DFT results

## In1 Pb1 Ti6 [P-6m2], -3% biaxial strain in the (11-20) plane, other dimensions held
PET-OMAD-S (machine-learned potential) results
E(ε) − E(0): 23.30 meV/atom
average of the two in-plane principal stresses (tension taken as positive): -7.700 GPa

## In1 N3 Sc2 [P-3m1]
PET-OMat-S (machine-learned potential) results
elastic stiffness constant C44: 89.76 GPa
Poisson's ratio (Voigt–Reuss–Hill average): 0.246
longitudinal acoustic velocity (polycrystalline average): 7.574 km s⁻¹
isotropic aggregate VS: 4.395 km s⁻¹
Debye temperature (elastic): 633.8 K

## YbC6 [P63/mmc], -2.25% biaxial strain in the (0001) plane
PET-OMat-S (machine-learned potential) results
E(ε) − E(0): 26.98 meV/atom
average of the two in-plane principal stresses (tension taken as positive): -20.18 GPa

## C1 N2 Nb1 Zr2 [Cm], Cm order with 67% unlike pairs
DFT-PBEsol results
cell volume per atom: 12.5 Å³ per atom

## W3MoO12 [P4], +2% uniaxial strain along [001], other dimensions held
PBE0@PBE results
calculated band gap: 2.94 eV

## PtNi3Ge2Si2 [Pm], -1.5% uniaxial strain along [001]
DFT-PBE results
DOS within ~0.2 eV of EF: 0.321 states/eV per atom
E(ε) − E(0): 1.286 meV/atom
uniaxial stress σ (positive in tension): -2.002 GPa

## rutile MnF2 [P42/mnm], on the lattice of FeF2
DFT-PBE results
largest on-site spin moment: 4.417 Bohr magnetons
experimental value: unstrained MnF2 (rutile, P42/mnm): ordered moment = 5 μB (for Mn)

## HfGe2SiO8 [Pmmm], on the lattice of HfSn2SiO8
DFT-r2SCAN results
calculated band gap: 1.09 eV